Relaxed structures from a DFT study of Nb on Hf's site near the interface of amorphous HfO2 on amorphous SiO2

They can include metastable forms and reference structures, such as a clean host or a free molecule. Learned potentials proposed many of the starting structures, and made any amorphous part.

A periodic cell (Hf39NbO150Si35, charge -2, net moment 1 μB), relaxed in r2SCAN:
225
Lattice="11 0 0 0 11 0 0 0 24.3671" pbc="T T T"
O 7.087 3.777 0.005
Si 8.072 2.483 0.157
Hf 7.752 7.444 0.215
O 1.208 3.429 0.545
O 0.68 8.998 0.481
O 7.153 1.344 0.907
O 9.361 2.93 1.065
Hf 4.127 7.658 1.102
O 4.634 9.84 1.128
Hf 10.595 4.795 1.182
O 6.037 7.494 1.394
O 2.092 0.188 1.517
O 8.664 5.923 1.504
O 8.801 8.741 1.457
Hf 0.105 10.616 1.532
O 4.263 1.23 1.625
Hf 7.402 10.307 1.597
O 9.183 0.221 2.007
Hf 2.427 2.274 1.973
O 0.618 5.966 2.383
O 4.212 3.474 2.596
O 3.291 6.507 2.563
O 2.94 8.859 2.561
O 0.298 1.468 2.811
Hf 5.727 2.098 2.829
O 5.922 0.031 2.938
O 7.45 3.104 2.953
O 0.131 9.126 3
Hf 3.766 10.604 2.972
Hf 9.322 1.996 3.097
O 9.8 4.226 3.227
Hf 7.877 5.08 3.201
O 1.603 3.567 3.391
Hf 9.287 8.318 3.41
O 7.51 9.292 3.433
Hf 1.613 7.668 3.485
O 5.958 5.486 3.724
O 2.794 1.219 3.812
Hf 3.973 5.112 3.784
O 8.211 0.711 4.324
Hf 0.373 4.971 4.398
O 8.235 6.744 4.369
O 10.763 7.046 4.455
O 5.529 1.666 4.791
O 2.139 5.966 4.774
O 4.426 10.017 4.824
Hf 1.262 2.001 4.897
Hf 6.474 10.255 4.857
O 10.085 2.424 5.081
O 2.091 8.67 5.214
O 9.418 9.112 5.312
O 3.919 3.876 5.428
O 0.322 0.22 5.461
O 7.627 4.459 5.487
O 6.1 8.281 5.496
O 4.449 6.358 5.599
Hf 6.518 6.322 5.682
O 1.296 3.827 5.867
Hf 9.265 0.287 5.978
O 10.182 5.276 6.127
Hf 4.033 8.407 6.156
Hf 9.795 7.297 6.262
Hf 4.486 2.186 6.41
Hf 9.056 3.588 6.53
O 2.482 1.586 6.563
O 7.34 10.616 6.646
Hf 2.752 5.115 6.678
Hf 0.995 9.847 6.738
O 8.457 1.758 7.103
O 8.012 6.799 7.103
O 0.416 7.922 7.261
O 2.848 9.701 7.415
O 4.936 0.464 7.491
O 3.183 6.975 7.563
O 9.945 10.181 7.588
O 5.981 2.812 7.672
O 5.085 8.692 7.908
O 0.024 2.945 8.043
O 3.439 3.591 7.993
O 1.273 5.454 8.111
O 5.797 5.693 8.118
Hf 6.844 0.898 8.191
O 1.002 0.233 8.378
Hf 1.797 2.053 8.461
O 8.799 4.162 8.47
Hf 7.775 5.938 8.949
Hf 1.678 7.377 8.876
Hf 4.049 10.296 8.98
Hf 10.827 4.536 9.226
Hf 5.115 3.94 9.275
O 9.755 6.391 9.341
Hf 4.894 7.307 9.328
O 3.348 1.204 9.521
Hf 10.281 10.614 9.519
O 8.464 1.019 9.598
O 6.143 10.381 9.572
O 3.203 8.463 9.724
O 0.45 8.864 9.725
O 6.935 7.498 9.84
O 3.788 5.731 9.961
O 5.97 2.11 10.105
O 6.9 4.526 10.21
O 1.418 3.498 10.276
Hf 7.998 2.786 10.541
O 1.071 6.246 10.579
O 9.073 9.203 10.57
O 0.063 0.908 10.777
O 9.848 3.606 10.887
Hf 10.381 7.601 10.945
Hf 7.095 9.295 10.953
O 4.02 3.579 11.05
O 5.161 8.276 11.316
O 3.935 10.534 11.291
Hf 4.254 1.61 11.4
Hf 2.58 4.988 11.434
Hf 0.306 2.513 11.805
O 9.011 6.579 12.053
Si 4.207 9.242 12.215
O 7.328 10.784 12.201
O 2.406 1.818 12.331
O 7.915 2.308 12.421
O 0.294 8.041 12.618
O 1.003 4.262 12.934
O 5.466 1.517 12.952
O 3.467 5.84 12.999
O 7.274 8.179 13.045
O 2.95 8.618 13.028
Si 7.025 1.105 13.063
Si 8.406 7.053 13.443
O 5.195 9.7 13.456
O 0.298 1.766 13.679
Si 1.844 1.356 13.804
O 2.011 10.792 14.013
Si 0.047 7.645 14.147
Si 6.151 8.633 14.183
O 9.62 4.119 14.272
O 7.713 5.877 14.304
Si 0.217 4.551 14.353
Si 4.309 5.993 14.351
O 5.34 7.263 14.418
O 9.455 7.827 14.425
Si 2.348 9.286 14.39
O 0.4 6.135 14.542
O 7.474 0.85 14.607
O 5.08 4.575 14.595
O 2.745 2.135 14.882
O 1.027 8.594 15.005
Si 8.418 4.721 15.2
O 7.007 9.34 15.369
O 3.441 9.27 15.584
O 0.735 3.909 15.741
O 3.428 6.228 15.711
O 7.219 3.775 15.793
Si 7.635 10.808 15.809
Si 5.593 3.881 15.97
O 4.907 2.434 16.271
Si 3.352 1.979 16.366
O 9.175 10.841 16.363
O 9.211 5.364 16.456
O 0.256 1.495 16.758
O 3.036 0.493 16.895
O 6.772 0.277 17.09
Si 0.868 2.991 17.052
Si 3.325 9.921 17.057
O 5.055 4.814 17.206
Si 4.159 6.182 17.163
O 2.465 2.922 17.348
O 5.231 7.375 17.386
Si 10.021 0.699 17.46
O 4.697 9.866 17.829
O 2.296 9.038 17.937
Si 8.895 5.738 17.99
O 7.537 6.547 18.033
O 9.13 1.862 18.189
O 3.045 6.439 18.305
Si 6.127 10.377 18.252
O 0.117 3.538 18.39
Si 6.385 7.516 18.518
O 6.978 9.024 18.519
O 10.088 6.617 18.596
O 10.576 10.75 18.656
O 8.656 4.376 18.814
Si 9.666 3.147 19.031
Si 2.559 7.837 19.013
O 5.943 0.238 19.587
O 1.204 7.504 19.758
O 5.867 7.079 19.984
Si 10.638 7.29 19.954
O 3.629 8.377 20.103
Si 9.971 10.332 20.114
O 9.958 8.733 20.218
O 8.461 10.858 20.174
O 9.7 2.905 20.64
Si 7.09 0.528 20.674
O 7.24 2.122 20.758
Si 4.729 7.609 21.03
O 10.347 6.333 21.219
O 10.795 0.024 21.321
Si 8.376 2.908 21.592
O 3.945 6.354 21.673
O 7.758 4.357 21.903
O 5.428 8.617 22.07
O 6.694 10.953 22.093
O 0.989 2.096 22.469
O 0.888 7.812 22.598
Si 0.485 0.553 22.684
O 2.558 4.276 22.73
O 5.146 4.285 22.707
Si 10.53 6.866 22.761
Si 3.858 5.275 22.887
O 1.799 10.496 22.876
O 8.626 2.151 23.014
Si 5.767 9.962 22.989
Si 6.67 4.687 23.074
O 9.245 7.662 23.249
O 6.762 6.233 23.369
Si 1.92 2.989 23.465
Si 1.566 8.926 23.54
O 10.762 5.621 23.785
O 3.129 8.737 23.896
O 10.7 0.421 24.059
O 3.012 1.931 24.051
O 6.937 9.432 24.109
O 3.832 6.061 24.277
Nb 3.645 10.93 24.28

A periodic cell (Hf39NbO150Si35, charge -2, net moment 1 μB), relaxed in r2SCAN:
225
Lattice="11 0 0 0 11 0 0 0 24.3671" pbc="T T T"
O 7.052 3.675 0.026
O 4.1 5.809 0.028
Si 8.085 2.428 0.18
Hf 7.882 7.379 0.225
O 1.133 3.461 0.618
O 0.782 8.957 0.56
O 7.183 1.295 0.972
Hf 4.196 7.569 0.968
O 9.36 2.906 1.085
Hf 10.61 4.809 1.193
O 6.125 7.932 1.283
O 2.087 0.293 1.464
O 4.241 1.278 1.525
O 8.657 5.869 1.525
O 8.922 8.666 1.487
Hf 7.445 10.186 1.546
Hf 0.149 10.613 1.5
O 9.216 0.162 2.026
Hf 2.372 2.344 2.001
O 3.132 8.918 2.342
O 0.639 6.016 2.374
O 3.357 6.542 2.534
O 4.289 3.47 2.617
Hf 5.775 2.058 2.726
O 0.306 1.509 2.831
O 5.825 10.898 2.753
Hf 3.724 10.687 2.921
O 7.452 3.116 2.968
O 0.229 9.18 3.027
Hf 9.325 1.971 3.071
O 9.851 4.221 3.249
Hf 7.928 5.062 3.262
O 1.625 3.621 3.411
Hf 1.702 7.72 3.394
Hf 9.38 8.365 3.44
O 7.577 9.316 3.433
O 6.012 5.589 3.674
O 2.777 1.232 3.824
Hf 4.035 5.135 3.768
O 8.165 0.728 4.292
Hf 0.415 5.045 4.383
O 8.316 6.783 4.391
O 10.852 7.102 4.459
O 5.525 1.566 4.686
O 2.209 5.993 4.732
O 4.404 10.038 4.761
Hf 6.453 10.299 4.783
Hf 1.236 2.032 4.899
O 10.057 2.385 5.091
O 2.146 8.692 5.12
O 9.48 9.149 5.34
O 0.324 0.238 5.447
O 3.959 3.881 5.404
O 7.646 4.489 5.465
O 6.106 8.329 5.457
O 4.501 6.362 5.595
Hf 6.556 6.389 5.66
O 1.301 3.863 5.856
Hf 9.249 0.312 5.956
O 10.191 5.296 6.097
Hf 4.045 8.428 6.116
Hf 4.494 2.16 6.334
Hf 9.814 7.306 6.255
O 2.487 1.607 6.543
Hf 9.073 3.598 6.515
O 7.318 10.641 6.59
Hf 2.777 5.122 6.658
Hf 0.993 9.872 6.718
O 8.44 1.779 7.096
O 8.023 6.826 7.105
O 0.438 7.949 7.245
O 2.86 9.714 7.361
O 4.929 0.466 7.458
O 3.177 6.99 7.52
O 5.964 2.805 7.616
O 9.941 10.239 7.585
O 5.09 8.689 7.884
O 0.039 2.949 8.026
O 3.44 3.596 7.974
O 1.281 5.459 8.087
O 5.802 5.695 8.127
Hf 6.838 0.902 8.168
O 1.03 0.224 8.365
Hf 1.812 2.058 8.45
O 8.82 4.181 8.443
Hf 7.782 5.939 8.948
Hf 1.685 7.375 8.858
Hf 4.047 10.297 8.95
Hf 5.12 3.932 9.241
Hf 10.842 4.543 9.216
O 9.765 6.396 9.329
Hf 4.9 7.314 9.313
O 3.359 1.207 9.506
Hf 10.289 10.614 9.515
O 8.463 1.012 9.587
O 6.139 10.38 9.55
O 3.204 8.475 9.691
O 0.452 8.858 9.72
O 6.938 7.502 9.832
O 3.775 5.749 9.95
O 5.975 2.109 10.066
O 6.914 4.512 10.189
O 1.428 3.502 10.271
Hf 8.003 2.771 10.539
O 1.071 6.232 10.557
O 9.08 9.206 10.572
O 0.077 0.919 10.754
O 9.852 3.599 10.869
Hf 10.386 7.592 10.941
Hf 7.096 9.3 10.939
O 4.029 3.585 11.026
O 5.158 8.283 11.302
O 3.934 10.538 11.284
Hf 4.252 1.614 11.385
Hf 2.589 4.994 11.428
Hf 0.313 2.518 11.8
O 8.995 6.575 12.031
Si 4.21 9.248 12.211
O 7.322 10.782 12.193
O 2.415 1.824 12.331
O 7.918 2.298 12.42
O 0.323 7.96 12.617
O 5.466 1.522 12.933
O 0.987 4.257 12.947
O 3.452 5.834 13.015
O 7.272 8.174 13.038
O 2.958 8.617 13.028
Si 7.02 1.099 13.062
Si 8.403 7.043 13.429
O 5.198 9.699 13.454
O 0.3 1.747 13.665
Si 1.849 1.348 13.801
O 2.025 10.785 14.01
Si 0.061 7.606 14.153
Si 6.149 8.624 14.178
O 9.604 4.118 14.285
O 7.705 5.873 14.298
Si 0.206 4.526 14.375
Si 4.297 5.992 14.369
O 5.334 7.259 14.416
O 9.465 7.805 14.405
Si 2.356 9.278 14.395
O 7.45 0.835 14.608
O 5.06 4.572 14.61
O 0.406 6.106 14.599
O 2.739 2.124 14.889
O 1.03 8.583 14.993
Si 8.4 4.722 15.208
O 7.003 9.322 15.369
O 3.439 9.255 15.599
O 3.437 6.241 15.742
O 0.696 3.843 15.756
O 7.203 3.769 15.792
Si 7.625 10.791 15.809
Si 5.58 3.876 15.982
O 4.898 2.427 16.279
O 9.167 10.826 16.35
Si 3.346 1.966 16.375
O 9.169 5.364 16.477
O 0.246 1.431 16.824
O 3.05 0.477 16.898
O 6.78 0.25 17.104
Si 0.848 2.94 17.078
Si 3.343 9.909 17.075
O 5.05 4.805 17.222
Si 4.166 6.18 17.198
O 2.448 2.897 17.357
O 5.249 7.358 17.446
Si 9.972 0.664 17.493
O 4.716 9.853 17.845
Si 8.894 5.719 18.024
O 2.328 9.038 17.98
O 7.545 6.533 18.131
O 9.081 1.845 18.194
O 3.055 6.44 18.344
Si 6.142 10.365 18.283
O 0.099 3.495 18.41
O 10.111 6.588 18.595
Si 6.386 7.503 18.597
O 6.981 9.012 18.588
O 10.419 10.704 18.717
O 8.661 4.356 18.851
Si 9.648 3.109 19.052
Si 2.574 7.838 19.06
O 5.97 0.241 19.602
O 1.196 7.534 19.767
Si 10.639 7.268 19.96
O 5.858 7.063 20.062
O 3.629 8.338 20.191
Si 9.915 10.284 20.213
O 9.9 8.677 20.252
O 8.415 10.798 20.482
O 9.688 2.819 20.65
Si 6.998 0.502 20.805
O 7.198 2.092 20.873
Si 4.707 7.544 21.121
O 10.394 6.272 21.207
O 10.884 10.953 21.322
Si 8.396 2.847 21.641
O 3.925 6.301 21.78
O 7.869 4.326 21.987
O 5.429 8.509 22.204
O 6.379 10.953 22.165
O 4.13 1.519 22.603
O 1.01 2.042 22.564
O 5.234 4.234 22.594
O 0.811 7.886 22.578
Si 0.538 0.479 22.707
Si 10.55 6.849 22.733
O 2.599 4.202 22.863
Si 3.928 5.147 22.939
O 1.863 10.435 22.962
O 8.643 2.065 23.053
Si 6.71 4.624 23.1
Si 5.979 9.732 23.126
O 9.226 7.608 23.171
O 6.789 6.151 23.502
Si 1.993 2.878 23.625
Si 1.631 8.85 23.586
O 10.782 5.649 23.809
O 3.088 8.289 23.855
O 7.357 9.4 23.948
O 10.667 0.304 24.031
Nb 3.528 0.709 23.985
O 4.95 10.14 24.298

A periodic cell (Hf39NbO150Si35, charge -3, net moment 2 μB), relaxed in r2SCAN:
225
Lattice="11 0 0 0 11 0 0 0 24.3671" pbc="T T T"
O 7.147 3.948 0.048
Hf 7.967 7.53 -0.002
Nb 3.747 10.849 0.041
Si 8.034 2.532 0.17
O 0.638 8.99 0.49
O 1.218 3.43 0.557
O 7.075 1.417 0.893
O 9.374 2.938 0.992
O 8.861 5.988 1.12
Hf 10.652 4.831 1.168
Hf 4.302 7.57 1.213
O 5.014 9.581 1.413
O 6.287 6.848 1.453
O 8.75 8.745 1.466
O 2.05 0.151 1.578
Hf 7.327 10.329 1.602
Hf 0.052 10.621 1.55
O 4.299 1.095 1.672
O 9.133 0.286 1.973
Hf 2.417 2.203 1.956
Hf 7.401 5.331 2.42
O 0.612 6.046 2.415
O 4.158 3.398 2.478
O 3.332 6.491 2.588
O 2.905 8.811 2.556
O 0.294 1.534 2.817
O 7.396 3.269 2.817
Hf 5.742 2.138 2.851
O 6.017 0.13 3.049
O 9.784 4.319 3.033
O 0.052 9.093 3.027
Hf 3.76 10.537 2.976
Hf 9.335 2.158 3.056
O 1.725 3.643 3.414
Hf 9.226 8.235 3.419
O 7.506 9.31 3.436
Hf 1.562 7.65 3.489
Hf 3.711 4.93 3.743
O 5.755 5.259 3.669
O 2.804 1.211 3.842
O 7.996 6.557 3.908
O 8.358 0.86 4.359
Hf 0.202 4.921 4.431
O 10.623 7.007 4.553
O 5.565 1.776 4.827
O 2.024 5.956 4.787
O 4.415 10.018 4.84
Hf 1.278 2.05 4.904
Hf 6.435 10.197 4.877
O 10.189 2.805 4.956
O 2.062 8.684 5.217
O 9.301 9.01 5.345
Hf 6.492 6.204 5.391
O 6.051 8.237 5.405
O 0.278 0.295 5.524
O 3.873 3.858 5.462
O 4.407 6.316 5.588
O 1.298 3.846 5.91
O 7.386 4.438 5.91
Hf 9.243 0.117 5.974
O 10.106 5.285 6.235
Hf 4.049 8.358 6.154
Hf 4.497 2.192 6.42
Hf 9.841 7.309 6.451
O 2.49 1.59 6.58
Hf 8.988 3.566 6.553
Hf 2.734 5.147 6.681
Hf 1.078 9.864 6.739
O 7.331 10.549 6.654
O 7.924 6.83 6.981
O 8.544 1.673 7.069
O 0.525 7.95 7.336
O 2.935 9.79 7.338
O 4.985 0.462 7.457
O 3.171 7.011 7.585
O 9.999 10.084 7.616
O 6.016 2.757 7.724
O 5.105 8.674 7.9
O 3.446 3.618 8.017
O 0.026 2.926 8.092
O 1.266 5.455 8.132
Hf 6.897 0.863 8.176
O 5.623 5.659 8.308
O 1.05 0.217 8.441
Hf 1.806 2.082 8.458
O 8.786 4.125 8.518
Hf 7.682 5.919 8.81
Hf 4.069 10.353 8.945
Hf 1.733 7.324 9.01
Hf 10.794 4.557 9.218
O 9.67 6.448 9.185
Hf 5.149 3.848 9.258
Hf 4.846 7.338 9.339
O 3.397 1.268 9.521
O 6.165 10.373 9.54
Hf 10.336 10.568 9.543
O 8.478 1.016 9.586
O 3.191 8.615 9.69
O 6.92 7.466 9.821
O 0.455 8.813 9.815
O 3.401 6.047 10.05
O 5.985 2.086 10.173
O 6.912 4.499 10.19
O 1.408 3.48 10.296
Hf 8.023 2.792 10.523
O 0.846 6.125 10.597
O 9.046 9.194 10.55
O 0.023 0.87 10.853
O 9.849 3.631 10.909
Hf 10.28 7.535 10.91
Hf 7.08 9.281 10.925
O 4.023 3.68 11.014
O 5.144 8.305 11.313
O 3.983 10.609 11.311
Hf 4.265 1.673 11.421
Hf 2.498 4.993 11.465
Hf 0.283 2.514 11.806
O 8.937 6.536 12.057
Si 4.207 9.291 12.206
O 7.283 10.767 12.189
O 2.409 1.877 12.344
O 7.954 2.282 12.411
O 0.258 7.952 12.574
Si 7.035 1.103 13.048
O 5.482 1.559 12.974
O 0.966 4.269 12.967
O 3.419 5.832 13.041
O 2.92 8.664 12.972
O 7.242 8.169 13.051
Si 8.368 7.04 13.448
O 5.172 9.707 13.479
O 0.296 1.788 13.7
Si 1.844 1.397 13.809
O 2.026 10.833 14.011
Si 0.027 7.626 14.115
Si 6.129 8.634 14.189
O 9.599 4.12 14.297
O 7.687 5.881 14.345
Si 2.326 9.31 14.345
Si 0.194 4.552 14.385
Si 4.285 5.991 14.37
O 5.312 7.267 14.433
O 9.436 7.82 14.404
O 7.498 0.83 14.591
O 5.073 4.581 14.617
O 0.379 6.136 14.593
O 2.747 2.173 14.89
O 0.997 8.62 14.937
Si 8.403 4.723 15.224
O 7.002 9.335 15.373
O 3.421 9.26 15.539
O 3.418 6.219 15.742
O 7.212 3.77 15.819
O 0.713 3.903 15.774
Si 7.661 10.796 15.798
Si 5.588 3.88 15.986
O 4.912 2.428 16.283
Si 3.356 1.985 16.367
O 9.205 10.821 16.352
O 9.205 5.354 16.479
O 0.274 1.476 16.777
O 3.045 0.49 16.866
Si 3.353 9.922 17.007
O 6.831 0.277 17.098
Si 0.871 2.976 17.073
O 5.046 4.8 17.231
Si 4.154 6.169 17.187
O 2.47 2.915 17.363
O 5.231 7.358 17.413
Si 10.032 0.678 17.468
O 4.747 9.873 17.739
O 2.34 9.047 17.902
Si 8.901 5.724 18.014
O 7.534 6.514 18.063
O 9.136 1.848 18.182
Si 6.16 10.363 18.234
O 3.037 6.434 18.323
O 0.13 3.508 18.423
Si 6.391 7.5 18.54
O 6.995 9.003 18.516
O 10.092 6.621 18.596
O 10.578 10.736 18.674
O 8.681 4.362 18.843
Si 9.673 3.117 19.05
Si 2.584 7.863 18.993
O 5.964 0.198 19.581
O 1.205 7.611 19.711
Si 10.661 7.316 19.935
O 5.881 7.071 20.008
O 3.661 8.385 20.076
O 9.931 8.726 20.232
Si 9.999 10.331 20.151
O 8.499 10.888 20.23
Si 7.088 0.509 20.692
O 7.205 2.113 20.745
O 9.686 2.848 20.653
Si 4.729 7.612 21.038
O 10.503 6.325 21.191
O 10.884 10.982 21.336
Si 8.345 2.885 21.585
O 3.932 6.359 21.672
O 7.793 4.362 21.877
O 5.394 8.633 22.071
O 6.689 10.922 22.099
O 1.1 2.046 22.481
O 1.119 7.771 22.63
Si 0.589 0.504 22.709
O 5.216 4.341 22.703
Si 10.761 6.835 22.728
O 2.623 4.259 22.765
Si 3.894 5.285 22.898
O 1.878 10.434 22.932
O 8.519 2.149 23.019
Si 6.731 4.787 23.037
Si 5.741 9.963 23.026
O 6.856 6.354 23.191
O 9.485 7.711 23.153
Si 1.977 2.971 23.51
Si 1.657 8.903 23.65
O 10.959 5.59 23.716
O 10.748 0.417 24.055
O 3.196 8.711 24.135
O 6.971 9.364 24.076
O 3.038 1.952 24.178
O 3.92 6.08 24.283

A periodic cell (Hf39NbO150Si35, charge -3, net moment 2 μB), relaxed in r2SCAN:
225
Lattice="11 0 0 0 11 0 0 0 24.3671" pbc="T T T"
Si 8.029 2.405 0.184
Hf 7.654 7.324 0.311
O 1.081 3.599 0.638
O 7.162 1.268 1
Hf 3.932 7.577 0.989
O 9.292 2.9 1.095
O 1.709 7.474 1.092
Hf 10.452 4.76 1.228
O 5.904 7.844 1.28
Hf 0.135 10.63 1.393
O 2.035 0.279 1.549
O 8.849 8.609 1.466
O 4.229 1.152 1.591
O 8.508 5.861 1.628
Hf 7.484 10.188 1.626
O 9.23 0.155 1.989
Hf 2.43 2.355 1.977
O 0.503 5.843 2.482
O 4.288 3.413 2.604
O 3.395 6.412 2.592
O 3.208 8.85 2.618
Hf 5.759 1.983 2.708
O 0.275 1.546 2.836
O 0.193 9.074 2.808
O 5.844 10.819 2.798
O 7.415 3.073 2.993
Hf 3.723 10.658 3.016
Hf 9.303 1.952 3.101
Hf 1.646 7.579 3.218
O 9.782 4.137 3.308
O 1.682 3.603 3.443
Hf 7.874 5.006 3.381
Hf 9.375 8.279 3.41
O 7.587 9.232 3.464
O 2.77 1.249 3.841
Hf 3.994 5.042 3.817
O 5.975 5.504 3.797
O 8.162 0.658 4.279
Hf 0.381 4.995 4.42
O 8.3 6.743 4.472
O 10.835 7.069 4.459
O 5.516 1.53 4.681
O 2.163 5.94 4.77
Hf 6.448 10.21 4.818
Hf 1.224 2.004 4.883
O 4.408 10.068 4.893
O 10.021 2.341 5.129
O 2.08 8.693 5.145
O 9.527 9.132 5.288
O 0.3 0.215 5.422
O 3.928 3.824 5.473
O 6.056 8.253 5.459
O 7.637 4.446 5.558
O 4.431 6.312 5.642
Hf 6.485 6.323 5.761
O 1.267 3.8 5.899
Hf 9.243 0.282 5.952
O 10.171 5.274 6.147
Hf 3.964 8.39 6.097
Hf 9.771 7.282 6.237
Hf 4.473 2.083 6.312
O 2.471 1.553 6.545
Hf 9.09 3.551 6.574
Hf 0.977 9.783 6.623
O 7.3 10.596 6.603
Hf 2.74 5.091 6.68
O 8.41 1.74 7.104
O 8.007 6.83 7.146
O 0.387 7.902 7.261
O 2.788 9.634 7.418
O 4.898 0.427 7.494
O 5.928 2.761 7.608
O 3.169 6.951 7.571
O 9.89 10.18 7.566
O 5.05 8.671 7.877
O 3.392 3.569 8.014
O 10.994 2.941 8.059
O 1.254 5.451 8.125
O 5.805 5.676 8.073
Hf 6.812 0.868 8.173
O 0.971 0.212 8.313
Hf 1.779 2.022 8.428
O 8.784 4.128 8.514
Hf 1.662 7.382 8.854
Hf 7.77 5.922 8.96
Hf 4.01 10.262 8.956
Hf 5.091 3.903 9.222
Hf 10.831 4.535 9.251
Hf 4.879 7.295 9.3
O 9.74 6.365 9.382
O 3.304 1.168 9.515
Hf 10.285 10.605 9.472
O 8.442 1.002 9.582
O 6.117 10.35 9.56
O 3.196 8.438 9.734
O 0.443 8.868 9.723
O 6.914 7.472 9.843
O 3.803 5.71 9.953
O 5.954 2.086 10.054
O 6.864 4.507 10.191
O 1.413 3.513 10.293
Hf 8.003 2.785 10.489
O 9.059 9.185 10.542
O 1.084 6.264 10.594
O 0.068 0.925 10.726
O 9.843 3.598 10.907
Hf 10.384 7.611 10.948
Hf 7.085 9.279 10.931
O 4.017 3.557 11.024
O 5.155 8.259 11.318
O 3.919 10.516 11.289
Hf 4.248 1.591 11.367
Hf 2.597 4.984 11.425
Hf 0.31 2.503 11.797
O 9.048 6.572 12.095
Si 4.203 9.227 12.211
O 7.324 10.762 12.19
O 2.417 1.82 12.327
O 7.909 2.299 12.373
O 0.271 8.136 12.617
O 5.464 1.504 12.919
O 1.009 4.257 12.941
Si 7.026 1.102 13.024
O 3.488 5.815 13.017
O 7.274 8.163 13.037
O 2.95 8.603 13.039
Si 8.42 7.064 13.466
O 5.189 9.694 13.455
O 0.31 1.753 13.674
Si 1.861 1.365 13.802
O 2.05 10.803 14.013
Si 0.037 7.699 14.134
Si 6.16 8.637 14.173
O 9.645 4.128 14.33
Si 0.238 4.586 14.352
O 7.745 5.897 14.357
Si 4.329 5.991 14.368
O 5.351 7.27 14.436
O 9.451 7.872 14.442
Si 2.354 9.291 14.392
O 0.395 6.178 14.482
O 7.491 0.87 14.568
O 5.12 4.587 14.626
O 2.76 2.149 14.882
O 1.023 8.623 15.012
Si 8.456 4.752 15.259
O 7.035 9.359 15.34
O 3.432 9.263 15.597
O 3.456 6.229 15.737
O 0.796 4.012 15.759
Si 7.671 10.829 15.768
O 7.254 3.81 15.858
Si 5.622 3.892 16.004
O 4.931 2.439 16.275
O 9.216 10.879 16.314
Si 3.371 1.99 16.364
O 9.269 5.409 16.5
O 0.283 1.585 16.658
O 3.046 0.505 16.897
O 6.808 0.293 17.048
Si 0.905 3.051 17.044
Si 3.332 9.932 17.062
O 5.064 4.809 17.242
Si 4.179 6.183 17.194
O 2.499 2.948 17.346
Si 10.077 0.764 17.382
O 5.266 7.359 17.433
O 4.736 9.868 17.77
Si 8.969 5.791 18.039
O 2.329 9.056 17.979
O 9.171 1.932 18.092
O 7.592 6.567 18.069
Si 6.16 10.381 18.197
O 3.063 6.461 18.33
O 0.163 3.543 18.414
Si 6.431 7.529 18.547
O 7.015 9.036 18.485
O 10.742 10.846 18.55
O 10.149 6.68 18.66
O 8.725 4.425 18.852
Si 9.691 3.158 19.028
Si 2.611 7.863 19.06
O 5.99 0.234 19.536
O 8.601 0 19.861
O 1.284 7.532 19.86
O 5.956 7.129 20.039
Si 10.701 7.383 20.017
Si 10.11 10.46 20.012
O 3.727 8.403 20.103
O 10.079 8.864 20.181
Si 7.218 0.406 20.56
O 9.632 2.843 20.622
O 7.192 1.963 20.92
Si 4.763 7.59 21.06
O 10.842 0.208 21.231
O 10.357 6.469 21.289
Si 8.355 2.817 21.638
O 3.947 6.32 21.607
O 7.107 10.409 21.782
O 7.712 4.26 21.932
O 5.393 8.491 22.238
Si 0.56 0.712 22.612
O 0.764 2.357 22.578
O 5.079 4.198 22.593
O 2.022 0.053 22.694
O 2.422 4.412 22.7
Si 3.829 5.232 22.814
Si 10.381 6.899 22.878
Si 6.12 9.801 22.887
O 8.63 2.076 23.065
Si 6.583 4.556 23.078
O 0.709 7.826 23.05
O 9.014 7.634 23.238
O 5.109 10.919 23.377
Si 1.762 3.194 23.538
O 6.689 6.072 23.495
O 10.467 5.567 23.824
O 10.73 0.38 23.955
O 3.065 8.914 24.008
O 7.118 9.416 24.11
Nb 3.325 0.122 24.182
O 2.902 2.261 24.215
O 3.929 5.956 24.223
Si 1.391 8.636 24.335
O 6.947 3.603 24.358
